Computed values

formula & space group & case & theory & remark & result \\
\hline
Ru(0001) (clean surface) & - & RuO4 adsorbed on a full inhibitor layer of pivalic acid (bound by tBuCOOH → C5H9O2* + ½ H2; 3.8 per nm²), cell footprint 1.57 nm², gas pressure set to 10 Pa & transition-state theory on rev-vdW-DF2//r2SCAN+rVV10 & not checked against measurements; its electronic state is in doubt; the inhibitors move aside, over an unknown barrier; with estimated vibrations & log10 of the equilibrium site occupancy (fraction of sites) by the intact molecule at 250 °C, neglecting reactions 0.0 \\
an isolated pair of neutral Sc and Ti atoms & - & lowest electronic state found, head-on collision, by centre-of-mass energy & scalar-relativistic ωB97M-V & not checked against measurements & minimum internuclear distance at a collision energy of 1000 eV 0.486 Å; minimum internuclear distance at a collision energy of 3000 eV 0.3247 Å \\
non-crystalline In–Ga–Zn oxide with [In]:[Ga]:[Zn] = 10:1:1 & - & In atom (bonded to 6 O; 3.73 Å from the defect) at an O vacancy holding two H (charge +2; as one H on metal and a hydroxyl; the missing O was bonded to 4 In; nearest metals In at 2.1 Å, In at 2.2 Å, In at 2.3 Å, In at 2.3 Å and In at 3.4 Å) & LAK on r2SCAN geometries & such values missed their lab check, which had only other elements; a learned potential made the glass; the sign means little, as η is near 1 & ¹¹⁵In NQCC (C_Q) -200 MHz \\
cubic In2O3 & - & interstitial hydrogen atom, C1 geometry, q = +1 & RPBE at r2SCAN's lattice & - & hydrogen–oxygen bond distance in the defect center 0.997 Å; H···O distance from the defect H atom to the nearest acceptor it points toward 1.745 Å \\
polar orthorhombic (Pca21) ZrO2 with Si on 3.12% of the cation sites and uncompensated vacancies on 3.12% of the O sites & - & stress-free, one quasi-random Zr31SiO62 cell, uniform polarization reversal with oxygen crossing the cation planes, through Pbcm & DFT-LDA & the same calculation in r2SCAN+rVV10 missed its lab check; real films switch at far lower fields & intrinsic switching field from the maximum slope of the energy path, forward 14.0 MV/cm; E_c (intrinsic, max. path slope, backward) 14.7 MV/cm \\
SiO2 on the polar faces of GaN & - & Ga atom (bonded to 1 H at 1.88 Å and 4 N at 1.97 to 2.00 Å; bonded to the added H; 4.0 Å into the GaN from the interface at the N face (000-1) of GaN) at interstitial H (charge -1; 4.6 Å into the GaN from the interface at the N face (000-1) of GaN) in a stack & HSE06 ΔSCF & atoms' shifts narrowly missed their lab check; one small model of the interface & Ga 2p CLS vs. the mean BE in the defect-free GaN interior -0.60 eV \\
gas-phase reaction Al(C2H5)2(CH3O) → Al(C2H5)(CH3O) + C2H5 & - & - & r2SCAN+rVV10//PBE0-D3(BJ) & not checked against measurements & enthalpy of reaction at 298 K 288.0 kJ/mol \\
molybdenite (MoS2) & P63/mmc, No. 194 & gadolinium replacing molybdenum & DD-RSH-CAM & not converged with the cell's size; the carriers may be the host's own; this method missed its lab check; 4f levels left out & acceptor ionization energy (0/1−) 0.10 eV; (0/1−) defect level below the bottom of the conduction band 1.37 eV; (1−/2−) defect level above the top of the valence band 0.85 eV; (1−/2−) defect level below the bottom of the conduction band 0.61 eV \\
rhombohedral Sb2Te3 & - & chromium replacing antimony & hybrid DFT (HSE06) & - & d_NN(Cr–Te) at q = 0 2.79 Å; displacement of Cr from the lattice site in charge state 0 0.30 Å; d_NN(Cr–Te) at q = -1 2.81 Å; displacement of Cr from the lattice site in charge state -1 0.19 Å \\
gaseous TiOF⁻ & - & triplet, anion of: fluorooxotitanium & ωB97X-D3(BJ) & a ground state's spin is unsure & Hirshfeld atomic charge of Ti -0.02 e; Hirshfeld atomic charge of O -0.58 e; Hirshfeld atomic charge of F -0.40 e; Hirshfeld spin density on Ti 2.01; Hirshfeld spin density on O -0.03; Hirshfeld spin density on F 0.02 \\
gaseous MoO2Cl(OiPr) & - & name: chloro(isopropoxo)dioxomolybdenum & ωB97X-D3(BJ) & - & shortest central atom–ligand distance d(Mo–O) 1.666 Å; maximum centre-to-ligand Mo–O distance 1.836 Å; internuclear separation R(Mo–Cl) 2.265 Å; smallest ∠(Cl–Mo–O) 109 degrees; max. bond angle Cl-Mo-O 110 degrees; narrowest O–Mo–O angle 108 degrees \\
gas-phase electron-impact dissociative ionization BaCl2 + e⁻ → Cl⁺ + BaCl + 2e⁻ & - & - & r2SCAN-D4//ωB97X-D3(BJ) & not checked against measurements & thermochemical onset at 0 K 18.06 eV \\